Calculated properties

compound & space group & system & experiment & functional & remark & result \\
\hline
B2 LaMg & - & - & - & DFT (PBEsol) & without LO-TO splitting & highest-frequency Γ mode without LO–TO splitting 203 cm⁻¹ \\
B2 CoFe & - & - & ordered moment 3.05 μB (ordered CsCl type, for Fe, approximate) & DFT (PBE) & - & density of states within about 0.2 eV of the Fermi energy 0.719 states/eV per atom; avg. Fermi velocity v$_F$ 3.431 10⁵ m/s; spin polarization near the Fermi level -61.63 %; maximum site-projected spin moment 2.769 μB; unscreened plasma energy averaged over polarisation directions 6.383 eV; direction-averaged ρλ 7.580 10⁻¹⁶ Ω m² \\
LuRh3C & Pm-3m & - & - & HSE06 hybrid DFT & - & computed VBM–CBM gap 0.00 eV \\
TaNbC$_2$ & P$\bar{6}$m2 & - & - & DFT (PBEsol) & - & V/N 12.9 Å³ per atom \\
Fe$_3$C$_2$ & I4/mmm & +0.5% biaxial strain in the (001) plane & - & DFT (PBE) & - & density of states within about 0.2 eV of the Fermi energy 0.974 states/eV per atom; spin polarization near the Fermi level -43.88 %; maximum site-projected spin moment 2.114 μB; E$_{strain}$ 0.673 meV/atom; ⟨σ$_∥$⟩ (tension positive) 2.318 GPa \\
Sn$_2$Si$_3$CGe$_4$ & R3m & at 2 GPa & - & vdW-DF & - & density of states within about 0.2 eV of the Fermi energy 0.109 states/eV per atom \\
BC8 Ge & - & - & Ge (Fd-3m): longitudinal speed of sound 5.41 km/s, Debye temperature 362 K (value at 0 K); Ge (cubic, Fd-3m): transverse speed of sound 3.207 km/s (0 K) & DFT (PBEsol) & - & polycrystalline longitudinal sound velocity 4.560 km/s; isotropic aggregate V$_S$ 2.665 km/s; Debye temperature Θ$_D$ from the average sound velocity 319.6 K \\
Ca$_3$ZnO$_4$ & Pm$\bar{3}$m & - & - & rigid-ion Morse (force field) & without LO-TO splitting & highest-frequency Γ mode without LO–TO splitting 576 cm⁻¹ \\